Computed values

B in −1% strained Si(001) in the presence of I (Δμ = −0.25 eV) | DFT-r2SCAN | clearing potential -1.08 eV | mean surface stress -0.531 N/m | distance to a phase boundary 0.71 eV | segregation energy 0.130 eV